F,H-passivated AlN(10-10) (1 F per outermost Al, 1 H per outermost N), recoil ejection of F from the surface, 0.93 nm² slab at 0 K, outermost F launched along the outward normal, 1 bond to substrate Al | HSE06 on r2SCAN geometries (remark: not checked against measurements) | frozen-geometry removal energy E_rem of neutral F: 6.95 eV
(110)-oriented Si slab with one Si-H bond per top atom, to which 0.8 HCl per nm² is then added, recoil ejection of SiCl from the surface, whole SiCl group kicked along the outward surface normal, 3 Si–Si bonds to the surface, group's Si atom 2.59 Å below the topmost atom, 1.25 nm² cell, 0 K | PBEsol on r2SCAN geometries (remark: the same calculation in r2SCAN missed its lab check on differences between elements' cohesive energies) | rigid separation energy of neutral SiCl from the surface (no atoms relaxed): 6.62 eV
initially clean Mo(100) with 5.1 F atoms added per nm², recoil ejection of Mo from the surface, surface-normal outward recoil, Mo with 9 Mo-Mo / 1 Mo-F bonds to the surface, 1.48 Å below the topmost atom, lateral cell 0.79 nm², 0 K | PBEsol on r2SCAN geometries (remark: the same calculation in r2SCAN missed its lab check on differences between elements' cohesive energies) | frozen-geometry removal energy E_rem of neutral Mo: 8.42 eV
Cl-modified TiN(100) (11.2 Cl nm⁻² added to the bare surface), recoil ejection of TiCl from the surface, TiCl kicked collectively along the outward normal, 1 Ti–N + 4 Ti–Cl bonds to the surface, Ti depth 2.28 Å below the top atom, cell area 0.71 nm², 0 K | PBEsol on r2SCAN geometries (remark: not checked against measurements) | rigid separation energy of neutral TiCl from the surface (no atoms relaxed): 9.21 eV
bare Si0.5Ge0.5(100), with buckled dimers (p(2×2)), recoil ejection of Si from the surface, kick along the outward normal to the Si atom, which has 3 Si-Ge and 1 Si-Si bonds to the surface and lies 1.55 Å below the highest atom, 1.22 nm² cell at 0 K | RPBE on r2SCAN geometries (remark: not checked against measurements) | frozen-geometry removal energy E_rem of neutral Si: 6.53 eV
chlorinated monoclinic HfO2(-111), with 2.3 terminal Cl and 6.9 bridging Cl per nm², recoil ejection of Cl from the surface, kick 50° from the outward normal at a random open azimuth to the Cl atom, which has 1 Cl-Hf bond to the surface and is outermost, 1.31 nm² cell at 0 K | r2SCAN (remark: not checked against measurements) | frozen-geometry removal energy E_rem of neutral Cl: 5.28 eV
F-modified monolayer MoS2 (2.9 F/nm²), recoil ejection of MoF3S from the surface, center-of-mass impulse on MoF3S along the outward normal, with its Mo atom 1.57 Å below the highest atom and 1 Mo-S bond to the substrate, cell area 1.40 nm², T = 0 K | r2SCAN+rVV10 on r2SCAN geometries (remark: not checked against measurements) | rigid separation energy of neutral MoF3S from the surface (no atoms relaxed): 2.37 eV
initially clean Al(110) with 1.1 F atoms added per nm², recoil ejection of AlF from the surface, whole AlF group kicked along the outward surface normal, 7 Al–Al bonds to the surface, group's Al atom 1.68 Å below the topmost atom, 0.90 nm² cell, 0 K | r2SCAN (remark: this method missed its lab check on differences between elements' cohesive energies) | rigid separation energy of neutral AlF from the surface (no atoms relaxed): 2.28 eV